At the HSE06 level, a neutral Sr-on-Ca antisite (Sr_Ca) (3-fold site) in Ca3 Sr2 Zn2 (P-1) (35-atom cell) shows a mean density of states in a window of roughly ±0.4 eV centred on EF of 0.897 states/eV per atom. At the HSE06 level, Ag2 Au3 In1 (Pmmn) shows a mean density of states in a window of roughly ±0.4 eV centred on EF of 0.233 states/eV per atom. According to vdW-DF2, a neutral Sn vacancy (V_Sn) in Ir1 Sn4 (C2/m) (30-atom cell) has a mean density of states in a window of roughly ±0.4 eV centred on EF of 0.449 states/eV per atom. At the HISS level, Ca3 N8 Nb3 Ta1 (R-3m) shows a mean density of states in a window of roughly ±0.4 eV centred on EF of 0.197 states/eV per atom. At the MVS level, Al1 Sn3 Sr2 Zn4 (C222) shows a mean density of states in a window of roughly ±0.4 eV centred on EF of 0.194 states/eV per atom. According to PBEsol, C1 N6 Nb1 W6 (P3m1) has a mean density of states in a window of roughly ±0.4 eV centred on EF of 0.421 states/eV per atom, a G_Hill of 193.4 GPa, an E_VRH of 499.2 GPa, an elastic stiffness coefficient c11 of 684.4 GPa, an elastic stiffness coefficient c12 of 209.7 GPa and an elastic stiffness coefficient c13 of 255.0 GPa. According to r2SCAN, Mo7 Ti1 (P2/m) has a mean density of states in a window of roughly ±0.4 eV centred on EF of 0.567 states/eV per atom. According to HSE06, Al substituting for Au in Y7Au2Te2 (Imm2) (1 in 6) has a mean density of states in a window of roughly ±0.4 eV centred on EF of 0.683 states/eV per atom. According to optPBE-vdW, a neutral Au-on-Zr antisite (Au_Zr) in Au1 Ga1 Sn1 Zr1 (Pmmm) (32-atom cell) has a mean density of states in a window of roughly ±0.4 eV centred on EF of 0.446 states/eV per atom. According to PBEsol, Ir1 Mo3 Ta4 (Pmmm) has a mean density of states in a window of roughly ±0.4 eV centred on EF of 0.545 states/eV per atom, a G_Hill of 106.1 GPa, an E_VRH of 280.3 GPa, a Poisson's ratio (Voigt–Reuss–Hill average) of 0.321, a polycrystalline longitudinal elastic wave velocity vl of 5.103 km s⁻¹ and a S-wave velocity of the polycrystalline material of 2.622 km s⁻¹. According to TM, a Co-on-Ta substitution (Co_Ta) in C15 TaCr2 (1 in 8) has a mean density of states in a window of roughly ±0.4 eV centred on EF of 0.954 states/eV per atom, a spin polarization P close to the Fermi level of -6.82 %, a total spin moment per cell of 2.301 μB and a highest spin moment of any atom of 1.587 μB. According to optB88-vdW, a Sr-on-Ca substitution (Sr_Ca) in 6R-calcium disilicide (R-3m) (1 in 8) has a mean density of states in a window of roughly ±0.4 eV centred on EF of 0.175 states/eV per atom.